Pca2₁ HfO2 with Y on 6.25% and Ta on 6.25% of the cation sites, unstressed, one Hf28Y2Ta2O64 SQS, uniform polarization inversion, polar → tetragonal → reversed polar / r²SCAN+rVV10 (remark: not checked against measurements) / activation barrier for ferroelectric switching 69.5 meV per formula unit / energy of the switched state relative to the initial state, with the dopant sites unchanged -3.5 meV per formula unit / Ps = ΔP/2 along the c axis 53.5 μC/cm²
a-In–Ga–Zn–O with cation ratio In:Ga:Zn = 3:1:1, In atom (neighbours O at 2.07, 2.13, 2.17 and 2.40 Å; H at 1.82 Å; nearest metal Ga at 3.13 Å; 1.82 Å from the defect) at interstitial H (charge -1; as H on metal; nearest metals In at 1.8 Å, In at 2.2 Å, Ga at 2.6 Å, In at 2.8 Å and In at 3.4 Å) / DFT-r2SCAN (remark: not checked against measurements; a learned potential made the glass; usually not the lowest form at this charge; includes a lasting rearrangement of the glass; without the cell's charged background, about 0.2 eV higher per unit of positive charge; with the core hole its sign may differ) / initial-state In 1s binding energy relative to the average for indium in the defect-free film 0.36 eV / change in the atom's initial-state In 1s binding energy on introducing the defect -0.10 eV
Ga2O3 (amorphous), O atom (bonded to 3 Ga; 3.07 Å from the defect) at interstitial H (charge -1; as H on metal; nearest metals Ga at 1.5 Å, Ga at 2.9 Å, Ga at 2.9 Å, Ga at 3.0 Å and Ga at 3.3 Å) / DFT-r2SCAN (remark: not checked against measurements; a learned potential made the glass; usually not the lowest form at this charge; without the cell's charged background, about 0.2 eV higher per unit of positive charge; with the core hole its sign may differ) / initial-state O 1s binding energy relative to the average for oxygen in the defect-free film -0.13 eV / change in the atom's initial-state O 1s binding energy on introducing the defect -0.22 eV
a-Al2O3 overlayer on an a-InGa3Zn2O8 underlayer, interface no. 1 / HISS (remark: one small model of the interface; the same calculation in HSE06 missed its lab check) / VB offset (positive when the VBM of a-InGa3Zn2O8 lies above that of a-Al2O3) -0.20 eV / conduction band offset, EC(a-Al2O3) − EC(a-InGa3Zn2O8) 2.90 eV